Calculated properties

## Mo₂SbP [Pmn2₁, orthorhombic]
PET-MAD-S 1.6 (machine-learned potential) results
ΔEf: -0.22 eV/atom

## CdAl2SeTe3 [P1], on the lattice of ZnAl2SeTe3
DFT-r2SCAN results
remark: without LO-TO splitting
maximum zone-center phonon frequency (no LO-TO splitting): 366 cm⁻¹

## Ag₂Sn [C2/c, monoclinic]
SOGGA11 results
DOS within ~0.2 eV of EF: 0.278 states/eV per atom

## rock-salt LaN [Fm-3m]
optB88-vdW results
ΔEf: -1.57 eV/atom
experiment: formation enthalpy -71.5 kcal/mol, or -1.55 eV/atom (298 K)

## Ta3NbAs4S4 [Pm]
DFT-PBEsol results
B0: 140 GPa

## BaCdOPo [P6₃mc, hexagonal]
DFT-PBEsol results
V/N: 28.6 Å³ per atom

## Sc₂In₂YN₅ [R3m, rhombohedral]
PBEsol0 results
remark: without LO-TO splitting
maximum zone-center phonon frequency (no LO-TO splitting): 651 cm⁻¹

## In₂Sb [P6₃/mmc, hexagonal], keeping the In₂Bi lattice
DFT-r2SCAN results
lowest optical phonon frequency at Γ (imaginary shown as negative): -55.12 cm⁻¹

## Ti₄TaAg₃Al₂ [P4mm, tetragonal], keeping the Ti₄TaRu₃Al₂ lattice
DFT-r2SCAN results
mean NN distance: 2.689 Å
mean first-shell distance ⟨R⟩ for the Ag site: 2.794 Å

## HgBiP [P3m1, trigonal]
PET-OMAD-S (machine-learned potential) results
Hill-averaged shear modulus GH: 15.90 GPa
VRH Young's modulus: 41.84 GPa
elastic stiffness constant C11: 68.29 GPa
elastic stiffness constant C12: 28.18 GPa
elastic stiffness constant C13: 26.28 GPa
elastic stiffness constant C33: 47.90 GPa

## Mn₂GaC [P6₃/mmc, hexagonal], keeping the Mo₂GaC lattice
DFT-r2SCAN results
remark: without LO-TO splitting
maximum zone-center phonon frequency (no LO-TO splitting): 502 cm⁻¹

## BaSrHfS₄ [P2₁/m, monoclinic]
DFT-r2SCAN results
⟨d⟩ from the Hf site to its 4 NNs: 2.368 Å

## MgCu₂Se₂ [P3̄m1, trigonal]
GAM results
remark: without LO-TO splitting
maximum zone-center phonon frequency (no LO-TO splitting): 203 cm⁻¹

## cinnabar (HgS)
HISS results
calculated direct gap Eg,dir: 3.035 eV
experiment: band gap 2.1 eV (red form)

## Bi2Sb2STe5 [R3m]
DFT (LDA) results
remark: doubtful: it includes the strain energy of another functional's geometry
ΔEf: -0.20 eV/atom

## MnSe [R-3m]
DFT-HSE06 results
calculated energy gap: 2.31 eV
experiment: MnSe (NaCl type, Fm-3m): band gap 2.5 eV

## Sr₂ZnTe₂F₂ [P4̄m2, tetragonal]
DFT-PBEsol results
remark: doubtful: two programs disagree under PBEsol
birefringence n∥ − n⊥ relative to the optic axis: -0.335

## MnVF₆ [R3̄, rhombohedral]
r²SCAN+rVV10 results
DOS within ~0.2 eV of EF: 0.467 states/eV per atom
spin polarization near the Fermi level: 100 %
max. atomic spin moment ms: 4.132 μ_B

## Ti3NbMoAl3 [P4mm]
DFT-PBEsol results
ΔEf: -0.21 eV/atom

## SrScAgS₃ [Cmcm, orthorhombic]
GW (G0W0@HSE06) results
calculated direct gap Eg,dir: 3.028 eV

## In₃Al₂P₄Sb [R3m, rhombohedral], (0001) in-plane biaxial strain of +4.5%, no out-of-plane cell relaxation
DFT-HSE06 results
strain energy: 46.82 meV per atom
mean in-plane stress σ∥ (positive = tensile): 5.999 GPa

## RbKTe₅ [Cm, monoclinic]
DFT-PBEsol results
remark: without LO-TO splitting
maximum zone-center phonon frequency (no LO-TO splitting): 145 cm⁻¹

## WCu4 [I4/m]
DFT-HSE06 results
ΔEf: 0.51 eV/atom

## Zn₂PBr [I4̄2d, tetragonal]
DFT-r2SCAN results
remark: doubtful: two programs disagree under PBEsol
birefringence n∥ − n⊥ relative to the optic axis: 0.043

## W₄Ti₃ [R3m, rhombohedral]
MACE-MPA-0 (machine-learned potential) results
V/N: 16.1 Å³ per atom

## Cu₂Al₂SeS₃ [C2, monoclinic]
DFT-PBEsol results
remark: without LO-TO splitting
maximum zone-center phonon frequency (no LO-TO splitting): 430 cm⁻¹

## Sr₄SnP [P4/mmm, tetragonal]
DFT (LDA) results
ΔEf: -0.75 eV/atom

## CdZn₄Se₄Te [Imm2, orthorhombic]
PBEsol+D3(BJ) results
hole effective mass (harmonic mean over directions): 0.541 mₑ

## NaAgTe [P6₃/mmc, hexagonal]
SevenNet-0 (machine-learned potential) results
lowest optical phonon frequency at Γ (imaginary shown as negative): 25.97 cm⁻¹

## Sn₂PtS₄Se₂ [C2/m, monoclinic], (100) biaxial strain, ε = +1%
rVV10 results
remark: without LO-TO splitting
maximum zone-center phonon frequency (no LO-TO splitting): 298 cm⁻¹

## In₃Ga₂AsSb₄ [R3m, rhombohedral]
PET-OMAD-S (machine-learned potential) results
Hill-averaged shear modulus GH: 21.71 GPa
VRH Young's modulus: 55.98 GPa
elastic stiffness constant C11: 76.32 GPa
elastic stiffness constant C12: 28.50 GPa
elastic stiffness constant C13: 25.71 GPa
elastic stiffness constant C33: 85.68 GPa

## LaScTa₂O₈ [C2, monoclinic]
PBE0-1/3 results
calculated energy gap: 6.98 eV